* HfTiLi (P4/nmm): r2SCAN lowest optical phonon at the zone centre (negative if imaginary) 54.93 cm⁻¹
* Ge5C (P-6m2), using the Si5C cell parameters: r2SCAN-L density of states within about 0.4 eV of the Fermi level 0.142 states/eV per atom
* Ni3Al (Fm-3m): PBEsol density of states within about 0.2 eV of the Fermi level 0.732 states/eV per atom, mean Fermi velocity 2.950 10⁵ m/s
* AgRhSnS4 (Imma): PBEsol (remark: doubtful) mean electronic relative permittivity 11.68, mean lattice thermal conductivity at 300 K 4.915 W/(m K), mean lattice thermal conductivity at 300 K with a single isotope of each element 4.958 W/(m K), long-wavelength refractive index (mean over directions) 3.417